Calculated properties

crystal	symmetry	system	theory	remark	specific surface energy [J m-2]
Ga4Cd2Cu5Na(101) surface	P4/mbm, no. 127	-	DFT-r2SCAN	-	0.8
Ag2SiS3(010) surface	Cc, no. 9	-	r2SCAN+rVV10	-	0.6
Hf2Sc3B4N3(10-10) surface	P63mc, no. 186	-	DFT-r2SCAN	-	2.9
BaPtAu4	P-6m2	(10-10) surface	DFT-r2SCAN	-	0.9
monoclinic Al2SrO4(10-2) surface	-	-	r2SCAN+rVV10	-	1.6
Be4GeSi2BC3N	R3m	(10-17) surface	DFT-r2SCAN	may be polar	2.1
Ca6Au5	Immm	(112) surface	DFT-r2SCAN	-	0.7
Sc3HfOs8	P3m1	(20-21) surface	DFT-r2SCAN	-	2.8